Computed values

At the rev-vdW-DF2 level, the band of the bend of CH bonded to two C and Zr (the 5th highest in wavenumber of 6 such; 2 modes per cell) at the reacting site after the step O-SiMe3* + ZrCp(NMe2)3 → O-Zr(C5H5)(NMe2)2* + SiMe3(NMe2) (earlier: SiMe3(NMe2) binds at O-H and loses NMe2 as HNMe2) on SiO2(101) (α-cristobalite, 4.9 single silanols/nm²) (1.6 nm² cell) (remark: such values missed their lab check in r2SCAN+rVV10; the product may have lower forms) shows a harmonic wavenumber (intensity-weighted mean) of 882 cm-1.